Computed values

According to HSE06, a substitutional C impurity at the O site in wurtzite beryllia (remark: this charge state isn't settled) has a distance from the C atom to its nearest neighbour, Be (charge -2) of 1.65 Å and a displacement of the C atom from the lattice site (charge -2) of 0.12 Å.